First-principles data

formula  symmetry  system  measured  method  result
ordered ZnTe0.5S0.5  I-42d, #122  -  ZnTe0.5S0.5 (alloy): band gap 2.36 eV  DD-RSH-CAM with spin-orbit coupling  calculated bandgap 2.9 eV
PbPr2S4  I-42d, #122  -  -  r²SCAN+rVV10  cell volume per atom 24 Å^3/atom
KCuSe2  P-42_1m, #113  without spin polarization  -  rev-vdW-DF2  calculated bandgap 0.6 eV
Sc9In3O2  P-3m1, #164  -  -  DFT (r2SCAN)  enthalpy of formation -1.3 eV/atom
YScS2  R-3m  -  -  DFT (r2SCAN)  theoretical density 4.24 g/cc; energy relative to the most stable decomposition products 21 meV per atom; atomisation energy per atom 5.69 eV/atom; DOS at EF 0.49 per eV per atom
AlGeTe3  P-31m  -  -  hybrid DFT (HSE06)  calculated Eg^dir 1.79 eV; bandgap calculated with spin–orbit coupling (SOC) 1.47 eV
CuS2Br6  P-1  (1-20) surface  -  r²SCAN+rVV10  work function φ 5.5 eV
Sb(N3)Cl4  P2_1/c, #14  (101) face  -  r²SCAN+rVV10  specific surface energy 0.1 J/m²
Ti2PdC  P6_3/mmc, #194  -  -  DFT (r2SCAN)  electrical resistivity of a square nanowire 8 nm wide at room temperature (r2SCAN, with any SOC correction) 49.1 micro-ohm cm; electron transport relaxation time τtr at room temperature (Drude model, r2SCAN, incl. any SOC correction) 8.1 fs; phonon-limited resistivity at 77 K from the Ziman formula (r2SCAN, including any spin-orbit correction) 5.38 micro-ohm cm; Drude plasma frequency from r2SCAN, SOC-corrected where applicable 3.92 eV; d ln ρe-ph/dT at room temperature (r2SCAN, SOC-corrected where applicable) 0.395 % per K; r2SCAN electrical resistivity anisotropy ratio (max/min, including any SOC correction) 1.00
Na6InSn2  R-3m, #166  -  -  DFT (r2SCAN)  theoretical density 3.05 g/cc; energy relative to the most stable decomposition products 21 meV per atom; atomisation energy per atom 1.93 eV/atom; DOS at EF 0.34 per eV per atom
CaGeTe2  R-3m  temperature: 300, bands: hse06, carriers: electrons, doping: 19  -  strained cells' levels (r²SCAN, without spin-orbit coupling)  conduction-band deformation potential 3.3 eV
VIrBe4  F-43m  -  -  DFT (PBEsol)  magnetic moment per atom 0.0 μB/atom
ordered Hf0.25Zr0.75N  P-3m1, #164  -  -  DFT (r2SCAN)  cell volume per atom 12 Å^3/atom
Ag2HgSiSeS3  Cm  gap: own, wavelength: 589, thickness: 500  -  r²SCAN with independent particles and r²SCANh's gap, at long wavelengths  zero-frequency IPA refractive index n(0) 2.596; long-wavelength birefringence in the independent-particle approximation 0.093
Ca4SiAs  P4/mmm, #123  -  -  r²SCAN+rVV10  theoretical density 2.52 g/cc; energy relative to the most stable decomposition products 22 meV per atom; atomisation energy per atom 3.64 eV/atom; DOS at EF 0.42 per eV per atom
ZrSnSe4  P-3m1, #164  -  -  r²SCAN+rVV10  theoretical density 5.60 g/cc; energy relative to the most stable decomposition products 0 meV per atom; atomisation energy per atom 4.38 eV/atom